Computed values

compound & symmetry & method & worst-axis resistivity scaling figure of merit ρ_0 × λ [×10⁻¹⁶ Ω m²] \\
\hline
Ru3Sr2B5 & C2, no. 5 & r²SCAN & 53.4 \\